First-principles data

Within HSE06, Cl_Se in free-standing monolayer 2H-WSe2 under 2% biaxial tensile strain (remark: depends on the cell's size; a lower bound, as the guest's own compounds aren't counted; not checked against measurements) is found to have a formation energy when neutral (W-rich, with Cl from Cl2 gas) of 0.51 eV and a formation energy when neutral (Se-rich, with Cl from Cl2 gas) of 1.46 eV.
Within r2SCAN+rVV10, interstitial vanadium inside the layer in free-standing monolayer 2H-MoS2 (remark: the same atoms are lower as another defect; not checked against measurements) is found to have a formation energy when neutral (from bcc V) of 3.47 eV.
Within HSE06, Rh on Mo's site in free-standing monolayer 2H-MoSe2 (remark: a hybrid suits the metal reservoir poorly; not checked against measurements) is found to have a formation energy when neutral (from fcc Rh and bcc Mo) of 2.82 eV.
Within rev-vdW-DF2, CN on S's site in free-standing monolayer 2H-WS2 (remark: a lower bound, as the guest's own compounds aren't counted; not checked against measurements) is found to have a formation energy when neutral (W-rich, with C from graphite and N from N2 gas) of 2.43 eV and a formation energy when neutral (S-rich, with C from graphite and N from N2 gas) of 3.68 eV.
Within rev-vdW-DF2, W on Hf's site in free-standing monolayer 1T-HfS2 (remark: not checked against measurements) is found to have a formation energy when neutral (from bcc W and hcp Hf) of 4.23 eV.
Within rev-vdW-DF2, Hf substituting for Mo in free-standing monolayer 2H-MoTe2 (remark: not checked against measurements) is found to have a formation energy when neutral (from hcp Hf and bcc Mo) of -0.52 eV.